Computed values

Formula; Method; Mobility of holes at 300 K by AMSET [cm²/(V s)]; Peak power factor with holes at 300 K by AMSET [μW/(cm K²)]; Seebeck coefficient with 10¹⁹ holes per cm³ at 300 K by AMSET [μV/K]; Conductivity with 10¹⁹ holes per cm³ at 300 K by AMSET [S/cm]; Peak figure of merit with holes at 300 K for an assumed lattice; Mobility of holes at 300 K by AMSET along the second-best axis [cm²/(V s)]
stannite-type Cu₂MgS₄Sn; AMSET (r²SCAN's bands fitted to HSE06's, with spin-orbit coupling); 43.9; 36.4; 403; 52; 0.63; 47